| Compound | Symmetry | System | Theory | Remark | Result |
|---|---|---|---|---|---|
| OsW gate electrode on SiO2 | - | - | r2SCAN | a learned potential made the glass | effective metal work function 4.33 eV; metal work function after separation from the dielectric 4.52 eV; unrelaxed interfacial separation energy per unit area 1.38 J/m² |
| cubic Pt(111)/cubic Cs2TeCl6(111) junction | - | - | r²SCAN+rVV10 | this method failed a lab check: work of separation | work of separation 0.492 J/m² |
| orthorhombic SiS2(010)/orthorhombic Bi2TeO5(100) junction | - | - | r²SCAN+rVV10 | - | work of separation 0.230 J/m²; shortest nearest-neighbour distance across the interface 3.13 Å; interfacial dipole energy 0.0154 eV |
| interface of Al0.9375In0.0625As with ZnSe, (110) orientation, at the in-plane lattice constant of GaAs | - | - | HSE06 + SOC | - | VBO (Al0.9375In0.0625As relative to ZnSe) 0.595 eV; calculated band gap Eg of Al0.9375In0.0625As 1.90 eV; calculated band gap Eg of ZnSe 2.32 eV |
| cubic LuN(100)/cubic YN(100) junction | - | - | r²SCAN+rVV10 | - | work of separation 3.00 J/m²; shortest nearest-neighbour distance across the interface 2.36 Å; interfacial dipole energy 0.526 eV |
| La3Al on amorphous HfO2 | - | - | r2SCAN | a learned potential made the glass | metal work function after separation from the dielectric 2.69 eV |
| cubic LaH2(110) deposited on orthorhombic PbZrO3(001) | - | - | r²SCAN+rVV10 with HSE06 band edges | this method failed a lab check: a barrier's change between two metals on one substrate | electron injection barrier 1.13 eV; hole injection barrier 2.41 eV |
| tetragonal Ta5Si3(110)/rhombohedral RbPrSe2(10-11) junction | - | - | r²SCAN+rVV10 | - | shortest nearest-neighbour distance across the interface 2.65 Å; interfacial dipole energy 1.72 eV |
| interface of InSb with Al0.375In0.625Sb, (001) orientation, at the in-plane lattice constant of InSb | - | - | HSE06 + SOC | - | CBO (Al0.375In0.625Sb relative to InSb) 0.378 eV; VBO (InSb relative to Al0.375In0.625Sb) 0.0730 eV; calculated band gap Eg of InSb 0.0771 eV; calculated band gap Eg of Al0.375In0.625Sb 0.528 eV |
| Pnma SrZrO3(010) on F-43m GaSb(110) | - | - | r²SCAN+rVV10 with HSE06 band edges | - | VBO (SrZrO3 relative to GaSb) -3.01 eV; CBO (SrZrO3 relative to GaSb) 1.68 eV |
| Hf3O8Sn | P-1, no. 2 | partner: Ag(111), face: (1 1 0) | r²SCAN+rVV10 | - | adhesion energy per unit area on Ag(111) calculated with r2SCAN+rVV10 0.90 J/m²; adhesion-to-cohesion ratio for contact with silver (111) at the r²SCAN-rVV10 level 0.38; γ_int with Ag(111) (r²SCAN+rVV10) 2.18 J/m² |
| interface of GaSb with Cd0.5Hg0.5Se, (110) orientation, at the in-plane lattice constant of GaSb | - | - | HSE06 + SOC | - | VBO (GaSb relative to Cd0.5Hg0.5Se) 1.00 eV; calculated band gap Eg of GaSb 0.593 eV; calculated band gap Eg of Cd0.5Hg0.5Se 0.515 eV |
| F-43m ZnS(111)A on R-3m Sr2NBr(0001) | - | - | r²SCAN+rVV10 | - | work of separation 0.921 J/m²; shortest nearest-neighbour distance across the interface 2.42 Å; interfacial dipole energy -1.14 eV |
| Hg0.5625Zn0.1875Cd0.25S0.75Se0.25/Hg0.0625Zn0.125Cd0.8125Se on InP(001) | - | - | HSE06 + SOC | - | CBO (Hg0.0625Zn0.125Cd0.8125Se relative to Hg0.5625Zn0.1875Cd0.25S0.75Se0.25) 0.458 eV; VBO (Hg0.5625Zn0.1875Cd0.25S0.75Se0.25 relative to Hg0.0625Zn0.125Cd0.8125Se) -0.166 eV; calculated band gap Eg of Hg0.5625Zn0.1875Cd0.25S0.75Se0.25 0.985 eV; calculated band gap Eg of Hg0.0625Zn0.125Cd0.8125Se 1.28 eV |
| interface of GaN with In0.25Al0.125Ga0.625N, (10−10) orientation, at the in-plane lattice constant of In0.25Al0.125Ga0.625N | - | - | HSE06 + SOC | - | calculated band gap Eg of GaN 2.81 eV |
| amorphous Zr0.7Al0.3O1.85 on GaN | - | - | r²SCAN with hybrid band edges | a learned potential made the glass | valence band offset (barrier for holes from GaN into Zr0.7Al0.3O1.85) 1.38 eV |